First-principles data

* CsMg4Pb2 [R-3m]: r2SCAN average Bader volume per Cs atom 45.4 Å3, average Bader volume per Mg atom 11.5 Å3, average Bader volume per Pb atom 66.1 Å3